Simulation summary

the Σ3 (110) twist grain boundary in bcc Mo by r2SCAN => d_min(Mo-Mo) 2.70 Å
amorphous InGaZnO4 (a-InGaZnO4), Zn atom (bonded to 5 O; 2.25 Å from the defect) at interstitial H (charge +1; as a hydroxyl; nearest metals Zn at 2.2 Å, Ga at 2.3 Å, In at 2.4 Å, In at 2.6 Å and Zn at 2.7 Å) by r2SCAN (remark: not checked against measurements; a learned potential made the glass; without the cell's charged background, about 0.2 eV higher per unit of positive charge; with the core hole its sign may differ) => initial-state contribution to the Zn 1s binding energy shift from the average over Zn atoms in the defect-free film 0.42 eV, initial-state Zn 1s core-level binding energy shift relative to the same atom in the defect-free structure 0.45 eV
dried amorphous SiO2, with strained, exposed Si and 1.4 free OH per nm², surface O atom (bonded to Si, and to Mo of the adsorbate; 0.9 Å below the adsorbate-free surface's top heavy atom) beside reacted Mo(NMe2)4 (split into C6H18MoN3 (on O) and C2H6N (on Si)), coverage 0.69 per nm² by r²SCAN ΔSCF on r²SCAN+rVV10 geometries (remark: its lab check passed, but had no case like this; one small patch, and a learned potential made the glass; the surface is metastable, as it has a lower form; other products may be lower) => O 1s BE (vs. E_vac of the adsorbate-free surface, one-point calibration to experiment) 535.13 eV, O 1s chemical shift referenced to the substrate's own O 1s line -3.04 eV, initial-state O 1s chemical shift referenced to the substrate signal -2.06 eV, screening component of the substrate-referenced oxygen 1s binding-energy shift -0.98 eV
baddeleyite-type HfO2, complex of Ba incorporated on the Hf sublattice and C incorporated on the O sublattice, charge +2, at a 3-fold site of O, C1 symmetry, local vibrational mode: the 3rd highest of 3 by PBEsol at r²SCAN's lattice (remark: its lab check passed, but had no case like this; the structure may be metastable in r2SCAN; may lie within the host's longitudinal optical band) => ω_harm 827 cm⁻¹
Si2Cl6 adsorbed on Ru(0001), with a quarter layer of O in hcp hollows (2×2), coverage 0.99 per nm², intact by r²SCAN+rVV10 (remark: not checked against measurements; at best metastable, as a reacted form is lower in r2SCAN+rVV10) => E_ad (negative values indicate attraction to the surface) -1.96 eV
Si(100)-(2×1) with H-Si-Si-H surface dimers (one H per dimer atom), reaction Si-H* + SiHCl3 → Si-SiHCl2* + HCl, cell footprint 1.18 nm² by rev-vdW-DF2//r²SCAN+rVV10 (remark: r2SCAN+rVV10 missed its lab check on barriers) => E_a from the adsorbed state 1.80 eV, transition-state energy referenced to the reactants at infinite separation 1.49 eV
Mn at the Σ17 (410)[001] symmetric tilt grain boundary in fcc Cu, substituting for Cu, 3.79 solute atoms per nm² by r²SCAN + Landauer transport (remark: this method missed its lab check on pure metals' clean boundaries; the functionals differ widely on the added resistance; what a magnetic solute adds depends strongly on the functional; may not be converged) => spin-up resistance-area product 0.262 fΩ m², AR_↓ 0.382 fΩ m²
a free-standing (001) film of 7 cation layers cut from θ (C2/m) Al2O3, indexed on a 11.8 × 2.9 × 5.6 Å cell, bare by r²SCAN+rVV10 (remark: not checked against measurements) => mean bond length in cation plane 1 from the higher-E_vac surface 1.839 Å, mean bond length in cation plane 2 from the higher-E_vac surface 1.839 Å, mean bond length in cation plane 3 from the higher-E_vac surface 1.846 Å, mean bond length in cation plane 4 from the higher-E_vac surface 1.849 Å, mean bond length in cation plane 5 from the higher-E_vac surface 1.851 Å, mean bond length in cation plane 6 from the higher-E_vac surface 1.833 Å
fluorinated (110) face of rutile-phase SnO2 carrying 9.3 fluorine atoms per square nanometer, reaction SnCl* + F* + HCl(g) → SnCl2* + HF(g) at a top Sn atom (originally bonded to 5 O and 1 F), simulation cell with a 1.29 nm² cross-section parallel to the surface by RPBE//r²SCAN+rVV10 (remark: not checked against measurements; a state may be metastable; sensitive to the slab's thickness) => energy of reaction for ligand uptake 1.98 eV
CoSi2 (Fm-3m), W on Co's site by r2SCAN (remark: not checked against measurements) => defect formation energy of dissolved W, chemical potentials fixed by bulk W and bulk Co 3.24 eV